Crystal & Symmetry & System & Theory & Result \\
\hline
tetragonal KBa$_2$SbO & P4/mmm & - & r²SCAN & average electron effective mass 0.18 m0 \\
orthorhombic Nb$_3$MoW & Cmcm & - & HSE06 & density of states within about 0.4 eV of the Fermi energy 0.733 states/eV per atom; ΔH$_{mix}$ relative to Nb$_3$Mo$_2$ (I4/mmm) and Nb$_3$W$_2$ (I4/mmm) 2.321 meV atom⁻¹ \\
trigonal WMo$_2$O$_8$ & P-3m1 & under biaxial strain of +3% in the (0001) plane, other dimensions fixed & r²SCAN & density of states within about 0.4 eV of the Fermi energy 0.299 states/eV per atom \\
monoclinic Sn$_2$Ge$_4$Se$_2$Te$_3$S & Cm & - & MACE-MPA-0 (machine-learned potential) & B$_0$ 31 GPa \\
HfAl5 & Cmmm & +1% uniaxial strain along [001] & TPSS & density of states within about 0.2 eV of the Fermi energy 0.543 states/eV per atom; E$_{strain}$ 0.374 meV atom⁻¹; uniaxial stress σ (positive in tension) 0.762 GPa \\
rhombohedral ordered Rb$_2$Se$_{0.5}$Te$_{0.5}$ & R-3m & - & PBEsol & low-frequency dielectric constant 6.2 \\
rhombohedral InSbGeTe$_4$ & R3m & - & TASK & m$_h$* (harmonic average over directions) 0.800 m0 \\
CrIr$_6$Ti & P4/mmm, no. 123 & - & r²SCAN & net spin moment 0.14 μB per atom \\
AlB2-type YSi$_2$ & - & +3.6% [1-100] uniaxial strain & SevenNet-0 (machine-learned potential) & E$_{strain}$ -0.875 meV atom⁻¹; uniaxial stress σ (positive in tension) -0.245 GPa \\
tetragonal PbSn$_4$SeTe$_4$ & I4mm & under biaxial strain of +2% in the (100) plane & r²SCAN & E$_{strain}$ 4.345 meV atom⁻¹; ⟨σ$_∥$⟩ (tension positive) 1.040 GPa \\
tetragonal HfZrZnIn & P4mm & keeping the HfTiZnIn lattice & HSE03 & softest optical mode frequency at q = 0 (negative if unstable) 102.7 1/cm \\
trigonal In$_2$NAs & P3m1 & under biaxial strain of +3% in the (10-10) plane & HSE06 & calculated electronic band gap 0.00 eV \\